antifluorite potassium sulfide, (111) surface, 4.3 Å film; LAK; computed smallest direct gap 2.352 eV
GaAlN2 in Pmn21, (100) surface, 9.5 Å film; HSE06@PBE; computed smallest direct gap 3.567 eV
Pb2Bi2Te5 in Cm, (010) surface, 9.5 Å film; HSE06@PBE (remark: doubtful: the step to a band edge, which was taken from another method's bands, may not hold here); computed smallest direct gap 0.882 eV
TiGeO4 in Cmmm, (010) surface, 6.4 Å film; LDA+U; computed smallest direct gap 2.079 eV